DFT results

Lu2SnO (Cmcm), (150) surface by r2SCAN → work function Φ 3.4 eV